Calculated properties

AlSc₃N [Pm3̄m, no. 221] was studied in PBE, where its DOS within ~0.2 eV of EF equals 0.447 states/eV per atom.

BiAu₃ [Pmmn, no. 59] was studied in LAK, where its DOS within ~0.2 eV of EF equals 0.374 states/eV per atom.

ReCoPb₂O₆ [I4/m, no. 87] was studied in PBE, where its DOS within ~0.2 eV of EF equals 0.458 states/eV per atom, its spin polarization near EF equals -58.42 % and its largest atomic spin magnetic moment equals 2.377 μB.

CrN [P63/mmc] was studied in PBEsol, where its DOS within ~0.2 eV of EF equals 0.677 states/eV per atom.